{"compound": "PbSnSSe", "space_group": "Cm", "system": "(010) slab, 12.6 Å film", "method": "vdW-DF2", "ionization potential (IP) [eV]": 5.0}